Computed values

| Compound | Symmetry | System | Method | Remark | Result |
|---|---|---|---|---|---|
| L10 PtZn | - | r2SCAN structure | PBEsol | - | a-axis ρ₀λ figure of merit in the constant-mean-free-path approximation 13.0 ×10⁻¹⁶ Ω m²; ρ₀λ product along c (constant mean free path approximation) 7.92 ×10⁻¹⁶ Ω m²; resistivity-mean free path product ρλ in the constant-λ approximation (from the orientationally averaged conductivity) 10.7 ×10⁻¹⁶ Ω m² |
| A15 triniobium aluminide | No. 223 | - | RPBE | not checked against measurements; the phonons aren't converged; the lattice has imaginary phonons at 295 K in one or more functionals | resistivity–mean free path product, constant-λ approximation 7.57 ×10⁻¹⁶ Ω m² |
| LuNiGe | No. 62 | r2SCAN structure, axes b < a < c | r2SCAN | - | a-axis ρ₀λ figure of merit in the constant-mean-free-path approximation 19.0 ×10⁻¹⁶ Ω m²; ρλ along the b axis at constant λ 10.6 ×10⁻¹⁶ Ω m²; ρ₀λ product along c (constant mean free path approximation) 24.8 ×10⁻¹⁶ Ω m²; resistivity-mean free path product ρλ in the constant-λ approximation (from the orientationally averaged conductivity) 16.0 ×10⁻¹⁶ Ω m² |
| MgAg2In | No. 225 | - | RPBE | not checked against measurements; the phonons aren't converged; the lattice has imaginary phonons at 295 K in one or more functionals | resistivity–mean free path product, constant-λ approximation 12.6 ×10⁻¹⁶ Ω m² |